DFT results

hydroxylated α-Al2O3(0001) (15.3 bridging OH/nm²), band of the umbrella of CH3 bonded to Si (3 modes per cell) at the reacting site before the step O-SiMe3* + ZnEt2 → O-ZnEt* + SiMe3Et (earlier: SiMe3(NMe2) binds at O-H and loses NMe2 as HNMe2), simulation cell of 1.4 nm² by r2SCAN+rVV10 (remark: such values missed their lab check in r2SCAN+rVV10) => ν̃_harm of the band's lowest-wavenumber component 1238 cm^-1, ω_harm (highest mode of the band) 1257 cm^-1, vibrational wavenumber (harmonic, probing field normal to the surface) 1256 cm^-1, harmonic frequency for in-plane polarization 1243 cm^-1
a-In-Zn-O (cation ratio In:Zn = 1:1), 11 O atoms (those within 4 Å of the defect) at an O vacancy (charge 0; the missing O was bonded to 1 In and 2 Zn; nearest metals Zn at 1.7 Å, In at 1.8 Å, Zn at 2.3 Å, Zn at 3.4 Å and Zn at 3.5 Å) by r²SCAN (remark: not checked against measurements; a learned potential made the glass; the structure isn't a minimum in HSE06) => average O 1s XPS binding-energy shift (initial-state approximation, referenced to the same atoms without the defect) 0.00 eV
otherwise H-covered Ge(001)-2×1, with its top layer of Si, gain peak (mostly the Si-H stretch of SiH bonded to two Ge) in the infrared difference spectrum (after less before, reacting groups only, field normal to the surface, 20 cm-1 line width) of the step Cl* + H* → HCl(g) (with both atoms from the first of two neighbouring top atoms that aren't dimerised (SiH-Cl and SiH-H); each site atom also has an outer H), 2.6 nm² cell by r2SCAN+rVV10 (remark: not checked against measurements; the product may have lower forms) => per-cell gain in infrared absorption intensity, given as that of one equally tall line 15 km/mol
Ru2Al3 intermetallic in I4/mmm, tetragonal, randomly distributed Ru_Al substitutional defects, 12.0 per 100 lattice sites, i.e. 20% of the Al sublattice, ferromagnetic initialization by PBEsol (remark: a cell changed shape, which a film might not allow) => r.m.s. atomic displacement √⟨u²⟩ relative to the lattice sites 0.14 Å, largest principal strain against the perfect crystal at equal volume, in any cell, uncertain by up to 2 points 3.8 %